Calculated properties

•N≡Si2Ga dangling bond with an added F, near the interface of Si3N4 on polar-face Al0.25Ga0.75N, amorphous Si3N4 on Al0.25Ga0.75N(0001) (metal polarity), interface 1, 1.1 Å into the Si3N4 by HISS (remark: one site in one model; shallow levels aren't counted; a lower structure may be missing; the passivant also bonds to other atoms; the passivant doesn't stay bonded at the defect; the defect moves or rebonds away from this site; a nearby site is lower; a lower state of another sort isn't counted; the carrier is trapped on other atoms nearby) -> preferred charge state in the p-type limit (Fermi level at the Al0.25Ga0.75N VBM) 2 e, q (EF at Al0.25Ga0.75N CBM) -2 e
Ga-on-Si substitution near the SiO2/polar Al0.25Ga0.75N interfaces, 6.0 Å on the a-SiO2 side of interface 1, Al0.25Ga0.75N(0001) metal face, site bonded to 4 O atoms by HSE06 hybrid DFT (remark: one site in one model; shallow levels aren't counted; includes a wider rearrangement of the stack) -> preferred charge state in the p-type limit (Fermi level at the Al0.25Ga0.75N VBM) 1 e, q (EF at Al0.25Ga0.75N CBM) -1 e
Al2O3/Al0.25Ga0.75N(0001) with N_O near the interface, depth 2.9 Å in a-Al2O3 from interface 2 with the N face (000-1) of Al0.25Ga0.75N, site with 3 Al neighbours by HISS (remark: one site in one model; shallow levels aren't counted; includes a wider rearrangement of the stack; a more oxidized form may be more stable; its depth differs with its charge) -> preferred charge state in the p-type limit (Fermi level at the Al0.25Ga0.75N VBM) 3 e, q (EF at Al0.25Ga0.75N CBM) -1 e